Computed values

compound & space group & system & functional & remark & result \\
\hline
Ir5Sn7 & I4mm, no. 107 & cobalt dopant on an iridium site (CoIr) (9-fold site), substitution level 1/15 & LDA & - & electronic density of states near the Fermi level (within about 0.4 eV) 0.408 states/eV per atom \\
Chevrel-phase Mo3Te4 & - & hafnium dopant on a molybdenum site (HfMo), substitution level 1/12 & PBEsol & - & calculated HOMO-LUMO gap 0.000 eV \\
HfZr3Pd2 & P4mm & Pt substituting for Pd (next to 8 Zr), 1 in 8 & TM & doubtful: it includes the strain energy of another functional's geometry & energy of substitution -0.72 eV \\
Al3Y3Zn2 & Cmcm, no. 63 & - & MACE-MPA-0 (machine-learned potential) & without LO-TO splitting & highest optical phonon frequency at Γ 273 cm^-1 \\
N3NbTiZr (010) surface & C2/c, no. 15 & film 14.0 angstroms in thickness & r2SCAN & - & surface energy per unit area 2.55 J m⁻² \\
Hf9Zr13Ta2N24 & P3 & far pair & HSE06 & - & electronic density of states near the Fermi level (within about 0.4 eV) 0.222 states/eV per atom \\
BiGa3 & P6_3/mmc, no. 194 & - & WC & doubtful & electronic density of states near the Fermi level (within about 0.2 eV) 0.396 states/eV per atom \\
As2Be (100) surface & P2_1/c, no. 14 & film 8.4 angstroms in thickness & HSE06 & - & valence band maximum below the vacuum level 5.37 eV \\
BeN2OSr3 (110) surface & P4/mmm, no. 123 & film 5.3 angstroms in thickness & MACE-MPA-0 (machine-learned potential) & - & surface energy per unit area 0.51 J m⁻² \\
NbFe4B2 & - & (100) film, about 8 Å thick (on the ordered crystal's own axes), with Co for the outermost Fe & PBEsol & - & magnetic moment 0.28 μB per atom \\
Ag2GaInTe4 (100) surface & I-42m, no. 121 & film 6.3 angstroms in thickness & PBEsol & - & valence band maximum below the vacuum level 4.79 eV \\
Al3PtRu4Ti2 (11-20) surface & R3m, no. 160 & film 6.4 angstroms in thickness & HSE12 & - & electronic density of states near the Fermi level (within about 0.2 eV) 0.262 states/eV per atom \\
Ca2RhAu3Ga4 & P-4m2 & neutral Rh-on-Au antisite (5-fold site), 30-atom cell & BEEF-vdW & - & electronic density of states near the Fermi level (within about 0.4 eV) 0.453 states/eV per atom \\
AgCo4Nb & F-43m, no. 216 & - & HSE06 & - & electronic density of states near the Fermi level (within about 0.4 eV) 0.515 states/eV per atom; spin polarisation in the vicinity of the Fermi level -40.06 %; largest atomic spin magnetic moment 1.968 μB \\
Ga2NbO8Ta & P2, no. 3 & - & B3PW91 & doubtful: it includes the strain energy of another functional's geometry & GaTaO4–GaNbO4 mixing energy (P2/c endmembers as reference) -0.146 meV per atom \\
α-SrSiO3 & C2/c & In substituting for Si (site 1 of 2), 1 in 6 & PBEsol & - & net spin magnetisation per cell 0.999 μB; largest atomic spin magnetic moment 0.152 μB \\
CdGeO6Te & P312, no. 149 & neutral cadmium interstitial (Cd_i), 27-site supercell, all Δμ = 0 relative to the elemental phases & r2SCAN & - & ΔEf 2.83 eV \\
ordered CdS0.875Se0.125 & Pmm2, no. 25 & copper dopant on a cadmium site (CuCd) (site 2 of 6), substitution level 1/16 & HSE12 & doubtful: the run may have ended in a false, metastable or unconverged electronic or spin state & calculated width of the largest electronic gap close to EF 1.689 eV; calculated HOMO-LUMO gap 0.000 eV \\
Ir3Rh5 & Pmm2, no. 25 & - & r2SCAN+D3(BJ)+SOC & - & electronic density of states near the Fermi level (within about 0.4 eV) 1.129 states/eV per atom \\
H6LiRb2Rh & P-3m1, no. 164 & neutral lithium-site vacancy (VLi), 60-site supercell, all Δμ = 0 relative to the elemental phases & r2SCAN & - & ΔEf 3.72 eV \\
Au3Pd4 & - & (001) slab, film thickness ~10 Å, {110}-oriented with respect to the parent cubic axes & r2SCAN & - & electronic density of states near the Fermi level (within about 0.2 eV) 1.036 states/eV per atom \\
Ba3LiO9Ta2 & P-3m1, no. 164 & - & HSE06 & - & electronic density of states near the Fermi level (within about 0.4 eV) 0.502 states/eV per atom \\
AgAuBaGe2 & I-4m2, no. 119 & neutral germanium-site vacancy (VGe), 25-atom supercell & HSE06 & - & electronic density of states near the Fermi level (within about 0.4 eV) 0.315 states/eV per atom \\
Be2P3SbSn2 & P1, no. 1 & - & HSE06 & - & volume per atom 21.5 Å^3/atom \\